## P63/mmc AuSn(0001) on F-43m GaP(110)
r²SCAN+rVV10 results
shortest nearest-neighbour distance across the interface: 2.33 Å
interface dipole potential: -0.67 eV

## Cu on BeTe(110)
r²SCAN with HSE06 band edges results
remark: this method failed a lab check: a barrier's change between two contacts on one III–V crystal; this method failed a lab check: a barrier's change between two nitrides or other such compounds on Si or Ge
n-type Schottky barrier height: 1.77 eV
p-type Schottky barrier height: 0.64 eV

## Ti (0001) (P6_3/mmc) deposited on WSe2 (0001) (P6_3/mmc)
r²SCAN+rVV10 with HSE06 band edges results
remark: this method failed a lab check: a barrier's change between two metals on one substrate
n-type Schottky barrier height: 0.67 eV
p-type Schottky barrier height: 0.74 eV

## LaYO3 (100) (Pnma) with a Ga7Te10 (01-12) (R32) overlayer
r²SCAN+rVV10 results
W_sep: 0.84 J/m²
shortest nearest-neighbour distance across the interface: 1.85 Å
interface dipole potential: 1.40 eV

## CoAl (110)/4H-structured SiC (10−10) interface
r²SCAN+rVV10 results
equilibrium interfacial distance d0: 1.52 Å

## Ba2ZrO4 (001) (I4/mmm) with a HfH2 (101) (I4/mmm) overlayer
r²SCAN+rVV10 results
shortest nearest-neighbour distance across the interface: 2.14 Å
interface dipole potential: 3.42 eV

## Ti5Sn3 on 4H-SiC(000-1)
r²SCAN with HSE06 band edges results
remark: this method failed its lab check
n-type Schottky barrier height: 1.07 eV
p-type Schottky barrier height: 2.06 eV

## Ba (110)/YB2 (10−11) interface
r²SCAN+rVV10 results
W_sep: 1.43 J/m²
Wad (capped at 2γ_metal): 0.80 J/m²
contact angle θ: 0 deg
equilibrium interfacial distance d0: 2.57 Å

## Fe (110)/MgO (001) interface
r²SCAN+rVV10 results
remark: this method failed a lab check: a work of adhesion's change between two substrates
W_sep: 0.90 J/m²
Wad (capped at 2γ_metal): 0.90 J/m²
contact angle θ: 133 deg
measured: Fe on MgO: work of adhesion 1.11 J/m² (liquid metal, in vacuum, sessile drop contact angle)

## P213 PdGa(100) on Cmcm InBr(010)
r²SCAN+rVV10 with HSE06 band edges results
remark: this method failed a lab check: a barrier's change between two metals on one substrate
n-type Schottky barrier height: 0.94 eV
p-type Schottky barrier height: 0.37 eV

## F-43m GaN(110) on P21 Te2O5(001)
r²SCAN+rVV10 results
W_sep: 1.36 J/m²
shortest nearest-neighbour distance across the interface: 1.87 Å
interface dipole potential: -0.40 eV

## Co2Al9 (101) (P2_1/c) deposited on Cu2HgSiSe4 (110) (Pmn2_1)
r²SCAN+rVV10 with HSE06 band edges results
remark: this method failed a lab check: a barrier's change between two metals on one substrate
n-type Schottky barrier height: 0.01 eV
p-type Schottky barrier height: 1.03 eV